{"compound": "Cs2H2As2O7", "space_group": "C2/c", "method": "r2SCAN", "VB1–VB2 splitting [eV]": 0.00}
{"compound": "cubic Hf3N4", "method": "r2SCAN", "VB1–VB2 splitting [eV]": 0.00}
{"compound": "C21H17NO", "space_group": "P21", "method": "r2SCAN+rVV10", "VB1–VB2 splitting [eV]": 0.12}
{"compound": "LiRaYO3", "space_group": "Cmcm", "method": "r2SCAN", "VB1–VB2 splitting [eV]": 0.00}
{"compound": "SrCaZnSbAs", "space_group": "Cmc21", "method": "r2SCAN+rVV10", "VB1–VB2 splitting [eV]": 0.14}
{"compound": "ZnGa2Se2S2", "space_group": "C2", "method": "r2SCAN", "VB1–VB2 splitting [eV]": 0.08}
{"compound": "SrMgOsO6", "space_group": "P312", "method": "r2SCAN", "VB1–VB2 splitting [eV]": 0.03}
{"compound": "Tl5I2Cl3", "space_group": "C2/m", "method": "r2SCAN+rVV10", "VB1–VB2 splitting [eV]": 0.39}